Formula  Space group  Theory  Result
monoclinic Tc2P3  C2/m, #12  hybrid DFT (HSE06)  computed band gap 0.0 eV
Ca2MgRh2  P4/mbm  DFT (PBEsol)  enthalpy of formation -0.3 eV per atom